Calculated properties

| compound | space group | case | theory | remark | result |
|---|---|---|---|---|---|
| Li$_2$GaAlO$_4$ | C2/m | $\mathrm{Zn_{Ga}}$, 1-in-4 replacement | PBEsol | - | total magnetic moment per cell 1 μ_B; max. atomic spin moment m$_s$ 0.145 μ_B |
| w-boron nitride | - | neutral $\mathrm{H_{i}}$, cell size N$_{atoms}$ = 36 | PBE | - | total magnetic moment per cell 1 μ_B; max. atomic spin moment m$_s$ 0.342 μ_B |
| W$_3$MoO$_{12}$ | P4 | $\mathrm{Ta_{W}}$ (site 1 of 3), 1-in-6 replacement | r2SCAN | doubtful: the moment doesn't fit the electron count, so bands are partly filled on this k-mesh | total magnetic moment per cell 0.555 μ_B; max. atomic spin moment m$_s$ 0.066 μ_B |
| In$_2$Al$_3$As$_4$Sb | Cm | neutral $\mathrm{V_{Al}}$ (site 1 of 3), cell size N$_{atoms}$ = 30 | PBE+D4 | doubtful: the moment doesn't fit the electron count, so bands are partly filled on this k-mesh | total magnetic moment per cell 1.445 μ_B; max. atomic spin moment m$_s$ 0.429 μ_B |
| zinc silicon nitride (ZnSiN$_2$) | Cm | $\mathrm{Au_{Zn}}$, with 25% gold and +3% equibiaxial strain parallel to (11$\bar{2}$0) in the ordered crystal's frame | PBE+U | - | total magnetic moment per cell 1 μ_B; max. atomic spin moment m$_s$ 0.183 μ_B |
| Li4NI | R-3m | Ni substituting for Li (4-fold site), 6.25% Ni | PBE | - | total magnetic moment per cell 1 μ_B; max. atomic spin moment m$_s$ 0.715 μ_B |
| LaSc$_3$N$_4$ | Cmmm | neutral $\mathrm{V_{Sc}}$ (site 2 of 2), cell size N$_{atoms}$ = 32 | r2SCAN | doubtful | total magnetic moment per cell 2.927 μ_B |
| WMoS$_2$Se$_2$ | P$\bar{6}$m2 | $\mathrm{Fe_{Mo}}$, with 25% iron | r2SCAN+D3(BJ) | - | total magnetic moment per cell 2.063 μ_B; max. atomic spin moment m$_s$ 2.479 μ_B |
| Sn$_3$Ge$_3$N$_8$ | P$\bar{6}$ | neutral $\mathrm{H_{i}}$, cell size N$_{atoms}$ = 28 | PBEsol | - | total magnetic moment per cell 1 μ_B; max. atomic spin moment m$_s$ 0.856 μ_B |
| stishovite (SiO2) | P42/mnm | neutral Si vacancy, 48-atom cell | HSE06 | doubtful: differences from other cells or methods may come from unequal k-meshes, smearings or other settings | total magnetic moment per cell 4 μ_B; max. atomic spin moment m$_s$ 0.435 μ_B |
| MgZn$_3$O$_4$ | Pm | $\mathrm{Cu_{Zn}}$ (site 2 of 6), 1-in-12 replacement | PBEsol | - | total magnetic moment per cell 0.999 μ_B; max. atomic spin moment m$_s$ 0.558 μ_B |
| Cd5ZnSeTe5 | P3m1 | Sb substituting for Te (site 4 of 5), 1 in 15 | r2SCAN | doubtful: the moment doesn't fit the electron count, so bands are partly filled on this k-mesh | total magnetic moment per cell 0.556 μ_B; max. atomic spin moment m$_s$ 0.110 μ_B |